Simulation summary

According to DD-r2SCAN, substitutional gold next to substitutional nitrogen in c-silicon (net spin 1 μB at charge +1 and 2 μB at charge 0) (remark: the spin is unsure; the carrier changes its orbital on the way; such barriers missed their lab check, and real ones can be far lower) has a Marcus capture barrier (electron capture at charge +1) of 1.86 eV and a Marcus capture barrier (hole capture at charge 0) of 0.01 eV.
According to r²SCAN, O on N's site next to interstitial H in beta-Si3N4 in P63/m (on the N site with 3 Si neighbours at a mean 1.74 Å, net spin 0 μB at charge -2 and 1 μB at charge -3, in a metastable form at charge -2) (remark: it has rearranged away from the named sites; one charge is never the lowest (negative U); the pair isn't bound at some charges; from an extrapolated curve; such barriers missed their lab check, and real ones can be far lower) has a Marcus capture barrier (electron capture at charge -2) of 0.23 eV.
According to HSE06, interstitial N in monoclinic ZrO2 in P21/c (net spin 1 μB at charge +2 and 0 μB at charge +1) (remark: other motions may carry the capture; such barriers missed their lab check, and real ones can be far lower) has a Marcus capture barrier (electron capture at charge +2) of 0.21 eV.
At the HSE06 level, a vacancy of Al next to a vacancy of N in wurtzite AlN in P63mc (net spin 1 μB at charge +1 and 0 μB at charge 0, in a metastable form at charge 0) (remark: the carrier changes its orbital on the way; such barriers missed their lab check, and real ones can be far lower) shows a Marcus capture barrier (hole capture at charge 0) of 0.31 eV.
At the r²SCAN level, Rh on Ga's site in zinc-blende GaAs in F-43m (net spin 1 μB at charge +1 and 2 μB at charge 0) (remark: the spin is unsure; such barriers missed their lab check, and real ones can be far lower) shows a Marcus capture barrier (electron capture at charge +1) of 0.66 eV and a Marcus capture barrier (hole capture at charge 0) of 0.10 eV.
At the HSE06 level, Mg on Ga's site next to a vacancy of Ga in beta-Ga2O3 in C2/m (on the Ga site with 4 O neighbours at a mean 1.84 Å and the Ga site with 6 O neighbours at a mean 2.00 Å, net spin 1 μB at charge +1 and 2 μB at charge 0, in a metastable form at charge +1 and 0) (remark: the same atoms are lower as another defect; may be a broken-symmetry spin state; one charge is never the lowest (negative U); the pair isn't bound at some charges; the carrier changes its orbital on the way; the host also self-traps holes; such barriers missed their lab check, and real ones can be far lower) shows a Marcus capture barrier (hole capture at charge 0) of 0.00 eV.
At the HISS level, strontium replacing hafnium next to an oxygen vacancy in monoclinic hafnia in P21/c (on the O site with 3 Hf neighbours at a mean 2.08 Å, net spin 0 μB at charge 0 and 1 μB at charge -1) (remark: the host also self-traps holes; such barriers missed their lab check, and real ones can be far lower) shows a Marcus capture barrier (hole capture at charge -1) of 2.22 eV.
At the DD-r2SCAN level, carbon replacing oxygen in wurtzite zinc(II) oxide in P63mc (net spin 3 μB at charge +1 and 2 μB at charge 0) (remark: one charge is never the lowest (negative U); such barriers missed their lab check, and real ones can be far lower) shows a Marcus capture barrier (electron capture at charge +1) of 0.12 eV, a classical capture barrier from the configuration-coordinate curves (hole capture at charge 0) of 0.38 eV and a Marcus capture barrier (hole capture at charge 0) of 0.25 eV.
According to HISS, calcium replacing indium in bixbyite indium(III) oxide (on the In site with 6 O neighbours at a mean 2.18 Å, net spin 1 μB at charge 0 and 0 μB at charge -1) (remark: the same atoms are lower as another defect; from an extrapolated curve; such barriers missed their lab check, and real ones can be far lower) has a Marcus capture barrier (electron capture at charge 0) of 0.24 eV.
At the DD-r2SCAN level, magnesium replacing silicon next to phosphorus replacing silicon in α-quartz silicon dioxide in P3221 (net spin 0 μB at charge +1 and 1 μB at charge 0, in a metastable form at charge 0) (remark: it has rearranged away from the named sites; a lower electronic state was found; one vibration describes it poorly; such barriers missed their lab check, and real ones can be far lower) shows a Marcus capture barrier (electron capture at charge +1) of 0.47 eV, a classical capture barrier from the configuration-coordinate curves (hole capture at charge 0) of 0.64 eV and a Marcus capture barrier (hole capture at charge 0) of 0.29 eV.
According to r²SCAN, interstitial F next to interstitial H in wurtzite GaN in P63mc (net spin 1 μB at charge +1 and 0 μB at charge 0, in a metastable form at charge 0) (remark: the same atoms are lower as another defect; one charge would lose its carrier to a band; from an extrapolated curve; such barriers missed their lab check, and real ones can be far lower) has a Marcus capture barrier (electron capture at charge +1) of 0.11 eV, a classical capture barrier from the configuration-coordinate curves (hole capture at charge 0) of 0.80 eV and a Marcus capture barrier (hole capture at charge 0) of 0.51 eV.
At the HISS level, sulfur replacing carbon next to the carbon self-interstitial in 4H-silicon carbide (on the quasi-cubic site of C, net spin 1 μB at charge +3 and 0 μB at charge +2, in a metastable form at charge +2) (remark: the pair isn't bound at some charges; other motions may carry the capture; such barriers missed their lab check, and real ones can be far lower) shows a Marcus capture barrier (electron capture at charge +3) of 1.14 eV.
At the HISS level, platinum replacing titanium in rutile titania in P42/mnm (net spin 2 μB at charge +2 and 1 μB at charge +1) (remark: the spin is unsure; the carrier changes its orbital on the way; depends on the cell's size; the host also self-traps holes; such barriers missed their lab check, and real ones can be far lower) shows a Marcus capture barrier (hole capture at charge +1) of 0.00 eV.
According to DD-r2SCAN, gold replacing tin in cassiterite (stannic oxide) (net spin 0 μB at charge +1 and 1 μB at charge 0) (remark: such barriers missed their lab check, and real ones can be far lower) has a Marcus capture barrier (electron capture at charge +1) of 0.05 eV, a classical capture barrier from the configuration-coordinate curves (hole capture at charge 0) of 0.30 eV and a Marcus capture barrier (hole capture at charge 0) of 0.23 eV.
According to DD-r2SCAN, a hafnium vacancy in ordered Hf0.5Zr0.5O2 in Pc (net spin 1 μB at charge -3 and 0 μB at charge -4) (remark: one charge is never the lowest (negative U); the carrier changes its orbital on the way; the host also self-traps holes; such barriers missed their lab check, and real ones can be far lower) has a Marcus capture barrier (hole capture at charge -4) of 0.04 eV.
According to r²SCAN, carbon replacing lanthanum in hexagonal lanthana in P-3m1 (net spin 1 μB at charge 0 and 0 μB at charge -1, in a metastable form at charge 0) (remark: it has rearranged away from the named sites; one charge is never the lowest (negative U); other motions may carry the capture; one vibration describes it poorly; such barriers missed their lab check, and real ones can be far lower) has a Marcus capture barrier (electron capture at charge 0) of 0.04 eV.